Computed values

When ordered LiTa0.5Nb0.5O3 [R-3] (uniaxial strain ∥ [11-20]: -1.5%) is calculated with DFT (PBEsol), the average lateral strain is 0.333 %.
When Ba2 O9 Pb1 Sn3 [P4/mmm] is calculated with DFT (PBEsol), the volume is 13.8 Å³/atom.
When ZrTiN [Pmn21] is calculated with DFT (PBEsol), the D(E) averaged from about 0.2 eV below to about 0.2 eV above E_F is 0.506 states/eV per atom.
We ran DFT (PBE) on Al1 N2 Nb1 [P-3m1] (under biaxial strain of -2.4% in the (0001) plane) and found that its volume is 9.4 Å³/atom.